First-principles data

Sr2PtCuAs2 (P-6m2) by HSE => elastic constant C33 94.99 GPa, elastic constant C44 31.92 GPa, Poisson's ratio (Hill average) 0.269, longitudinal speed of sound in a polycrystal 4.153 km/s, transverse speed of sound in a polycrystal 2.335 km/s, elastic Debye temperature 271.1 K